Computed values

Mo2Mn2CrFe [C2/m] was studied in MS2 (remark: doubtful: it includes the strain energy of another functional's geometry), where its mixing energy relative to Mo₂Cr₃Fe and Mo₂Mn₃Fe in the R3̄m structure equals 8.008 meV/atom.